Calculated properties

| compound | symmetry | case | functional | result |
|---|---|---|---|---|
| Hf2CuGa3 | Cm | (20-1) surface | r2SCAN | surface energy 1.66 J m-2 |
| Cs2WO4 | C2/m, No. 12 | (20-1)-oriented surface | r2SCAN+rVV10 | surface energy 0.25 J m-2 |
| Pd3Se | Cmcm, No. 63 | - | r2SCAN | cell volume per atom 16.7 Å3/atom |
| MgSnO3 | R32, No. 155 | - | r2SCAN | ρ 5.64 g cm⁻³; formation energy with respect to competing phases 22 meV per atom; E_coh per atom 4.99 eV per atom |